DFT results

HfZrB4 in Pmmm, 1 + 1 superlattice
functional: RPA@r²SCAN
energy of formation: -1.0 eV per atom

Ba2AgAs in Fm-3m
functional: MACE-MPA-0 (machine-learned potential)
energy of formation: -0.7 eV per atom

MgZn5S2Te4 in P3m1
functional: HSE06
energy of formation: -0.7 eV per atom

TaV3Ge2C2 in P3m1
functional: HSE06
energy of formation: -0.6 eV per atom

Sr4SSe3 in P4/mmm
functional: r²SCAN+D3(BJ)
energy of formation: -2.4 eV per atom

A15-type V3Ge
functional: GAM
energy of formation: -0.4 eV per atom
observed: formation enthalpy = -141.2 kJ/mol (cubic, 298 K)

CdTiSO6 in P312
functional: PBEsol
energy of formation: -1.7 eV per atom

Cd3ZnSTe3 in Amm2
functional: LDA
energy of formation: -0.4 eV per atom

CaTi2Ir3 in P4/mmm
functional: PBEsol
energy of formation: -0.7 eV per atom

Ga5P3As2 in Imm2
functional: r2SCAN
energy of formation: -0.5 eV per atom

CrCu2ScN in P4/mmm
functional: HSE06
remark: doubtful
energy of formation: 0.1 eV per atom

TiNbMoSi5 in P4/mmm
functional: PBEsol
energy of formation: -0.1 eV per atom

AgCuZnSiS4 in I-4
functional: SOGGA11
energy of formation: -0.3 eV per atom

Na2SrSnTe4 in I-42m
functional: PET-MAD-S 1.6 (machine-learned potential)
energy of formation: -1.0 eV per atom

Al6P2As3Sb in Pmm2
functional: LDA
remark: doubtful: it includes the strain energy of another functional's geometry
energy of formation: -0.5 eV per atom

PbHg3S4 in I-42m
functional: revTPSS
remark: doubtful: it includes the strain energy of another functional's geometry
energy of formation: -0.1 eV per atom

KAuC2 in P4/mmm
functional: PBEsol
energy of formation: 0.2 eV per atom

CuAlBr4 in I-4
functional: PET-MAD-S 1.6 (machine-learned potential)
energy of formation: -1.1 eV per atom

Zr2AlC in R3m
functional: SevenNet-0 (machine-learned potential)
energy of formation: -0.7 eV per atom

LaSc2Br3At6 in Cm
functional: r²SCAN+D3(BJ)
energy of formation: -1.6 eV per atom

Cs2CaCd2Te4 in C2/m
functional: r²SCAN+D3(BJ)-ATM
energy of formation: -1.2 eV per atom

KLiZnS2 in I-4m2
functional: r2SCAN
energy of formation: -1.3 eV per atom

Sc4HfNbCo6 in I4/mmm
functional: HSE06
energy of formation: -0.5 eV per atom

W2IrRh in Cmmm
functional: HSE06
remark: doubtful: it includes the strain energy of another functional's geometry
energy of formation: -0.3 eV per atom

TaNi2As2 in P-3m1
functional: vdW-DF-cx
energy of formation: -0.2 eV per atom

Ag4SnBi in P4/mmm
functional: r2SCAN
energy of formation: 0.1 eV per atom

MoRh2Cu in Pmmm
functional: r2SCAN
energy of formation: -0.1 eV per atom

Ba2AgP in R-3m
functional: r2SCAN
energy of formation: -0.8 eV per atom

InGaNBi in Pm
functional: rev-vdW-DF2
remark: doubtful: it includes the strain energy of another functional's geometry
energy of formation: 0.1 eV per atom

ZrSiO4 in I-4m2
functional: PBEsol
energy of formation: -3.0 eV per atom
observed: ZrSiO4 (phase not stated): formation enthalpy = -2033.4 kJ/mol (298 K)

NaBaAgSnTe2S2 in C2
functional: PET-OMAD-S (machine-learned potential)
energy of formation: -0.8 eV per atom

Cs2Pb2I5Br in Amm2
functional: r2SCAN
energy of formation: -1.4 eV per atom